Calculated properties

1. beta-InSe (P63/mmc), Mo substituting for Se, 1 in 16: DFT-LDA total spin moment per cell 0.000 μ_B, largest local magnetic moment (spin contribution) 0.000 μ_B